DFT results

PET-OMat-S (machine-learned potential) predicts that In$_{2}$Al$_{5}$P$_{5}$Sb$_{2}$ in No. 160 (-3% uniaxial strain parallel to [11$\bar{2}$0]) has an E$_{strained}$ − E$_{unstrained}$ of 6.445 meV per atom and a uniaxial stress (+ tensile, − compressive) of -2.756 GPa.

EAM (force field) predicts that AgPtCuAl5 in P4mm (+1.5% uniaxial strain along [001], other dimensions held) (remark: doubtful: it relaxed to a cell whose proportions differ from the given one's by over 8%) has an E$_{strained}$ − E$_{unstrained}$ of 1.075 meV per atom and a uniaxial stress (+ tensile, − compressive) of 1.422 GPa.